Computed values

Within rev-vdW-DF2, an ordered monolayer of the sulfonic acid C4H10O3S (R-SO3H → RSO3* + ½ H2, R = butyl) on pristine NiAl(110) (surface density 4.33 molecules per nm², 1 in each cell) (remark: this kind of calculation missed its lab check) is found to have a height of the monolayer's topmost atom above that of the uncoated surface, excluding hydrogen atoms of 7.4 Å.
Au on Si's site next to Se on Si's site in diamond cubic Si in Fd-3m (charge 0, spin 1/2, about Cs symmetry, nucleus: Si with 3 Si at 2.32 to 2.36 Å and 1 Au at 2.37 Å, 2.37 Å from the atom with the most spin, mean of 2 alike) was studied in HSE06 (remark: sensitive to the k-mesh), where its net spin within the atom's Voronoi cell equals 0.188 electrons, its s-orbital spin population in the atom's PAW sphere equals 0.013 electrons, its net p-electron spin within the atom's projector augmented-wave sphere equals 0.069 electrons and its d contribution to the site's PAW-sphere spin magnetisation equals 0.001 electrons.
interstitial H near the interface of pseudomorphic In0.5Ga0.5P on GaAs(001) (0.4 Å into the GaAs from interface 1, bonded to 1 P at charge +1, bonded to 1 Ga at charge -1) was studied in HSE06 (remark: one site in one model; a metastable level; this method missed its lab check; includes rebonding), where its defect transition level above the valence band of GaAs for charge +1 → 0, without lattice relaxation after the transition equals 1.55 eV, its structural relaxation energy after vertical charging, q = +1 to q = 0 equals 0.36 eV, its defect transition level above the valence band of GaAs for charge 0 → +1, without lattice relaxation after the transition equals 0.46 eV, its structural relaxation energy after vertical charging, q = 0 to q = +1 equals 0.73 eV and its ΔQ (+1/0) equals 6.4 amu^½ Å.
the reaction Co(tmeda)* → Co(CH3N(CH2)CH2CH2N(CH3)CH3)* + H* on Co/Si-terminated CoSi2(110) (tmeda: tetramethylethylenediamine) was studied in rev-vdW-DF2 (remark: this method missed its lab check), where its energy barrier for the surface reaction from the adsorbed initial state equals 1.18 eV.
a single W adatom on Ta(110) with Ag in a quarter of its top layer was studied in transition-state theory on PBEsol with r2SCAN+rVV10's prefactor (remark: not checked against measurements; the added element's arrangement is assumed; the prefactor is assumed, and may be tenfold off), where its adatom-surface atom exchange rate per path at 25 °C equals 1.3 s⁻¹, its adatom-surface atom exchange rate per path at 100 °C equals 390 s⁻¹, its adatom-surface atom exchange rate per path at 250 °C equals 270000 s⁻¹ and its adatom-surface atom exchange rate per path at 400 °C equals 1e+07 s⁻¹.
a (100) slab in vacuum with 6 cation layers cleaved from bulk θ-Al2O3 (space group C2/m) (1 units of 2 N in place of 3 O on every face per 33 Å² cell, 2×1, Miller indices referred to a 11.8 × 2.9 × 5.6 Å cell) was studied in PBEsol on r2SCAN+rVV10 geometries (remark: not checked against measurements), where its γ_surf (mean of both faces, relative to the crystal and free NH3 and H2O at 0 K) equals 4.1 J/m^2, its energy of formation from bulk α-phase (corundum, R-3c), free NH3 and free H2O at 0 K equals 795.0 meV per cation, its energy of the parent crystal relative to bulk α (corundum, R-3c) equals 94.7 meV per cation, its net energy cost per swap of 3 O in the bare film for 2 N, supplied by NH3 with loss of H2O (negative if downhill) equals 6.918 eV and its absolute electrostatic potential energy difference between the vacuum regions on either side of the slab equals 0.00 eV.
Vacancy-assisted Bi migration in tetragonal Nb4N3 in No. 139 (substitutional on the Nb site, paired with V_Nb) was studied in optB86b-vdW on r2SCAN geometries (remark: not checked against measurements; activation energies built on it missed their lab check), where its Em in the (001) plane equals 5.00 eV, its upper bound on the migration barrier for three-dimensional diffusion equals 5.45 eV and its maximum saddle-point energy of the dopant-moving jumps, with the lowest dopant–vacancy pair as zero equals 4.29 eV.
Within r2SCAN+rVV10, the etch step (*N)(*O)2Si(NH2) + HF(g) → (*N)(*O)2SiF + NH3(g) (HF replacing NH2) on amorphous Si2N2O with NH2, OH and NH surface densities of 1.7, 3.4 and 3.4 nm⁻², respectively (at the Si atom initially bonded to two O (1.63, 1.64 Å) and two N (1.71, 1.72 Å), 1.71 Å bond cleaved, 1.18 nm² surface cell) (remark: its edge-sharing tetrahedra may be unusually reactive; one patch of a glass that a learned potential made; one site of one small amorphous model; the surface is metastable, as it has a lower form) is found to have an E_HOMO − E_vac of the slab (after the step, any gaseous product desorbed) of -5.93 eV, a lowest unoccupied eigenvalue of the reacted slab, referenced to the vacuum level, with no gas-phase products present of -1.45 eV and an outward dipole difference per cell, μ_final − μ_initial, between the surfaces after and before the step, with any gaseous product desorbed of -0.22 e Å.